zinc-blende SiC (3C, F-43m) with 3.12% P substitution on the Si sublattice (1.5×10²¹ dopants/cm³), neutral dopants in a periodic supercell, undoped r2SCAN lattice parameters, without SOC by HSE06 on r2SCAN geometries (remark: not checked against measurements) => Fermi level above the conduction band edge (undoped host with as many electrons in jellium) 0.668 eV
4H-SiC (P63mc), Si on C's site next to interstitial H, 4H polytype, charge +1, on the C site with 4 Si at 1.89 Å by r2SCAN (remark: such values missed their lab check) => initial-state C 1s binding-energy shift from the perfect crystal (mean over 2 atoms 2.7 Å from the defect's centre) 0.47 eV, initial-state C 1s binding-energy shift from the perfect crystal (mean over 2 atoms 2.8 Å from the defect's centre) 0.48 eV, initial-state C 1s binding-energy shift from the perfect crystal (mean over 2 atoms 3.2 Å from the defect's centre) 0.51 eV, initial-state C 1s binding-energy shift from the perfect crystal (mean over 4 atoms 3.6 Å from the defect's centre) 0.47 eV, initial-state C 1s binding-energy shift from the perfect crystal (one atom 3.7 Å from the defect's centre) 0.38 eV
amorphous InGaO_x (In/Ga = 1/1), O atom (neighbours Ga at 1.93 Å (which has 5 O), In at 2.18 Å (6 O), In at 2.19 Å (7 O), In at 2.36 Å (6 O); 2.48 Å from the defect) at interstitial H (charge -1; as H on metal; nearest metals Ga at 1.7 Å, In at 2.0 Å, Ga at 2.7 Å, In at 3.3 Å and In at 3.3 Å) by LAK on r2SCAN geometries (remark: such values missed their lab check; a learned potential made the glass; usually not the lowest form at this charge; the sign means little, as η is near 1) => quadrupole coupling C_Q of ¹⁷O 1.56 MHz, field-gradient asymmetry η 0.94
Ge in place of one Mo atom 1.7 Å below the Si-terminated hexagonal MoSi2(10-11) surface, Ge relaxes off the site by BEEF-vdW on rescaled rev-vdW-DF2 geometries (remark: the same calculation in rev-vdW-DF2 missed its lab check on pure metals) => substitution energy (Ge taken from solid Ge, Mo returned to solid Mo) 1.96 eV, segregation energy (from the like site 4.6 Å deep, negative if this site is favored) -2.79 eV
clean tungsten (110) surface, reaction Hf(NMe2)4 → C8H23HfN4* + H* (by C-H scission; Hf(NMe2)4 = tetrakis(dimethylamido)hafnium) at a full inhibitor layer of HCOOH (bound by HCOOH → CHO2* + ½ H2; 7.4 per nm²), less one molecule per cell,, lateral cell area: 1.48 nm² by optB88-vdW//r2SCAN+rVV10 (remark: not checked against measurements) => transition-state energy (relative to the separated reactants) 0.08 eV, activation barrier (from the adsorbed state) 1.14 eV, shift of the transition-state energy by the inhibitor (inhibited less uninhibited surface, each at its best site) 3.01 eV, reaction energy (from the separated reactants to the adsorbed products) -0.17 eV
the reaction CH2CH* → C2H2* + H* on Al/Sc-terminated Al3Sc(111) by rev-vdW-DF2 (remark: this method missed its lab check) => activation barrier from the adsorbed reactant 0.45 eV
Ti substituting for Si at the metastable form of the coincidence interface of C54 TiSi2(001) with N-terminated wurtzite AlN(000-1), substituting for Si 3.0 Å from the interface plane, one antisite atom per 0.79 nm², matched at 4:9 surface cells, rotated by 0.1°, AlN strained by 2.5% and 1.9%, with a the shortest axis and c the longest by r2SCAN (remark: not checked against measurements; an idealized interface, with no sites tried inside the AlN; the clean interface may be only metastable) => segregation energy from a substitutional site in bulk TiSi2 (negative if bound) -1.21 eV
aqueous cleavage of the Si-Si bond of Si(OH)3-SiH2BH3⁻ (a cluster model of boron-doped silicon) by F⁻, 1 M etchant, 3 more waters treated explicitly, associative channel by ωB97M-V/SMD//B3LYP-D4 (remark: this method missed its lab check; continuum solvation is poor at so high a charge) => electronic energy of the reactant complex relative to the separated reactants -57.3 kJ/mol, electronic energy of the first transition state relative to the separated reactants (Si-F forms) -19.3 kJ/mol, electronic energy of the intermediate relative to the separated reactants (adduct) -28.9 kJ/mol, electronic energy of the second transition state relative to the separated reactants (Si-Si breaks and H transfer) 39.5 kJ/mol, electronic energy of the product complex relative to the separated reactants -149.3 kJ/mol
[Ir(OH)3(H2O)3]+ in water, octahedrally coordinated, doublet spin state by ωB97M-V/SMD//B3LYP-D4 with no outer waters => HOMO energy -9.406 eV, LUMO energy (may be a diffuse state) -1.426 eV, continuum solvation energy -395.5 kJ/mol, dipole moment (about the center of mass) 7.42 D
fluorinated rutile SnO2(110), with 9.3 F per nm², reaction Sn* + 4 F* + CH3OH(g) → Sn vacancy + SnF3(OCH3)(g) + HF(g) at a top Sn atom (originally bonded to 5 O and 1 F), 1.29 nm² cell by ωB97M-V//r2SCAN+rVV10 (remark: r2SCAN+rVV10 missed its lab check on which materials etch; sensitive to the slab's thickness) => overall reaction energy per atom removed 6.19 eV
diamond cubic Si (Fd-3m), Ga on Si's site next to a vacancy of Si, net spin 1 μB at charge 0 and 2 μB at charge -1 by DD-r2SCAN (remark: the spin is unsure; such values missed their lab check) => vertical emission energy if radiative (electron capture at charge 0) 0.36 eV, vertical photoionization energy (electron release from charge -1) 0.68 eV, vertical emission energy if radiative (hole capture at charge -1) 0.47 eV, vertical photoionization energy (hole release from charge 0) 0.79 eV
Si dangling bond back-bonded to three N atoms near the interface of Si3N4 on the polar faces of Al0.25Ga0.75N, 1.0 Å into the amorphous Si3N4 from interface 2, the N face, (000-1), of Al0.25Ga0.75N against Si3N4, total charge 0, reaction: Si• + HF → Si-F + H by r2SCAN (remark: one path at one site in one model; the released atom ends up bonded, not free; the start was held apart, and is no minimum; a doubtful saddle; no saddle lies above both ends; not checked against measurements) => forward barrier 0.00 eV